First-principles data

MnNi3Ga (Cmmm) by r2SCAN -> atomic volume 11.6 Å^3/atom